- MgSrNF (R3m): EV93 average high-frequency dielectric constant 3.659, polarization-averaged long-wavelength refractive index 1.913
- MoSi2-type Au2Al (No. 139): mBEEF formation enthalpy -0.48 eV atom⁻¹ [experiment: Au2Al (γ): formation enthalpy -104.7 kJ/mol, or -0.3617 eV/atom]
- tetragonal B1 La1 N1 Ru1 (No. 129): DFT (PBEsol) mean atomic volume 13.7 Å3/atom
- tetragonal magnesium cadmium tungsten nitride MgCd2WN4 (No. 121): r2SCAN meta-GGA lowest zone-center optical phonon frequency (negative if imaginary) 114.2 cm^-1, average lattice thermal conductivity at 300 K 18.09 W/(m K), phonon thermal conductivity κph in the plane normal to c at 300 K 18.62 W/(m K), lattice thermal conductivity parallel to c (300 K) 17.05 W/(m K), orientation-averaged phonon thermal conductivity at 300 K for isotopically pure material 18.83 W/(m K)
- trigonal hafnium niobium platinum selenide HfNbPtSe6 (No. 156): r2SCAN meta-GGA DOS near EF (about ±0.2 eV) 0.288 states/eV per atom
- SrRhGa (P4/nmm): HISS computed electronic band gap 0.00 eV
- tetragonal TiNb3W2Al2 intermetallic (No. 107): rMS-RPBEl mean atomic volume 16.7 Å3/atom
- tetragonal cadmium scandium oxide CdSc2O4 (No. 111): HSE06 hybrid DFT mean atomic volume 16.5 Å3/atom
- orthorhombic CoPt2 intermetallic (No. 71): MACE-MPA-0 (machine-learned potential) formation enthalpy -0.06 eV atom⁻¹
- tetragonal Mo3Ru intermetallic (No. 123): DFT-LDA DOS near EF (about ±0.2 eV) 1.143 states/eV per atom, Fermi velocity averaged over the Fermi surface 3.611 10⁵ m/s
- Li2PbI4 (C2/m): rev-vdW-DF2 mean atomic volume 37.7 Å3/atom
- rhombohedral TaNbCuAl3 intermetallic (No. 160), +1% uniaxial strain along [1-100]: r2SCAN meta-GGA mean atomic volume 15.1 Å3/atom
- orthorhombic NbMo intermetallic (No. 65): DFT-LDA formation enthalpy -0.09 eV atom⁻¹
- Mg7S2Se3Te2 (R3m): DFT (PBEsol) computed smallest valence-to-conduction band gap at the same k-point 1.291 eV
- cubic CaF2, started as Immm: r2SCAN meta-GGA formation enthalpy -4.26 eV atom⁻¹ [experiment: formation enthalpy -1219.6 kJ/mol (fluorite, 298.15 K)]
- trigonal potassium copper sulfide KCu3S2 (No. 164): PET-OMAD-S (machine-learned potential) Voigt–Reuss–Hill shear modulus 10.83 GPa, Young's modulus (Voigt–Reuss–Hill average) 27.24 GPa, C11 44.88 GPa, C12 18.55 GPa, C13 11.42 GPa, C33 17.87 GPa
- triclinic Al2 Cd1 Se1 Te3 (No. 1): r²SCAN+D3(BJ)-ATM average high-frequency dielectric constant 6.763, polarization-averaged long-wavelength refractive index 2.600
- CaZrGeO5 (C2/c): HSE06 hybrid DFT average bond length from Zr to its 6 closest atoms 2.086 Å
- tetragonal strontium magnesium platinum germanide SrMg2PtGe (No. 107): r2SCAN meta-GGA computed electronic band gap 0.00 eV
- NiAl (Pmmn): DFT-LDA DOS near EF (about ±0.2 eV) 0.557 states/eV per atom, Fermi velocity averaged over the Fermi surface 4.586 10⁵ m/s
- Ca2CuPtN (P4/mmm): HSE06 hybrid DFT B0 83 GPa
- cubic Eu3 La1 Po4 (No. 221): r2SCAN meta-GGA B0 37 GPa
- tetragonal ordered Mg0.2Cd0.8O (No. 82), -1.5% uniaxial strain along [001]: DFT (PBEsol) computed electronic band gap 0.23 eV
- tetragonal RhPd intermetallic (No. 141): HSE06 hybrid DFT mean atomic volume 14.1 Å3/atom